{"formula": "low-density a-InGaZnO₄ (ρ = 5.24 g/cm³)", "case": "Ga atom (bonded to 4 O; 2.70 Å from the defect) at interstitial H (charge +1; as a hydroxyl; nearest metals In at 2.6 Å, Zn at 2.6 Å, Ga at 2.7 Å, In at 2.8 Å and Zn at 2.8 Å)", "xc": "r2SCAN", "remark": "such values missed their lab check; a learned potential made the glass; the sign means little, as η is near 1", "⁷¹Ga quadrupole coupling constant (C_Q) [MHz]": 15.6, "asymmetry parameter of the nuclear quadrupole interaction": 0.98}